Crystal; Space group; System; Method; Remark; Result
HgZn3S2Se2; Amm2; Sb substituting for S (next to 4 Zn), 12.5% Sb; DFT (LDA); doubtful: a missing or small moment may come from starting with too little spin, or none; calculated E_LUMO − E_HOMO 0.000 eV
ScGaAl2As4; I4/mmm; carbon dopant on an arsenic site (next to 2 Al, 2 Ga and 2 Sc), 1 out of 16; MACE-MPA-0 (machine-learned potential); -; ΔE_sub 1.8 eV